First-principles data

corundum (Al2O3), Ca incorporated on the Al sublattice paired with La incorporated on the Al sublattice (CaAl–LaAl), charge 0, spin 1/2, about C1 symmetry, nucleus: O with 4 Al at 1.84 to 1.98 Å, 2.74 Å from the atom with the most spin by HSE06 → local p-channel spin population (PAW-sphere projection) 0.017 electrons
zinc interstitial in amorphous Ti42Si8N50, geometry-optimized from the largest cavities, site average by PBEsol on r2SCAN geometries (remark: not checked against measurements; a learned potential made the glass; the glass settled further at some sites) → dissolution energy relative to bulk Zn 0.34 eV
reaction Ir(Me-amd)(CO)2* → Ir(CO)2* + Me-amd* on Ir(111) precovered with 7.4 O per nm², 1.61 nm² cell, Me-amd: N,N'-dimethylacetamidinate by RPBE//rev-vdW-DF2 (remark: DFT didn't follow the whole path; it binds differently on the clean surface) → ΔEa,app (covered − clean), with gas-phase reference states 1.95 eV
reaction Pt(MeCp)(CH3)3(g) + 9 (CH3)2NNH2(g) → Pt(s) + 9 CH3NCH2(g) + 9 HCN(g) + 17 H2(g) by rev-vdW-DF2 (remark: this method missed its lab check, putting depositions too far uphill) → reaction energy (electronic) 16.55 eV, thermodynamic driving force as ΔG of reaction at 200 °C, each gas at 1 bar -5.04 eV, thermodynamic driving force as ΔG of reaction at 300 °C, each gas at 1 bar -8.56 eV, thermodynamic driving force as ΔG of reaction at 400 °C, each gas at 1 bar -12.13 eV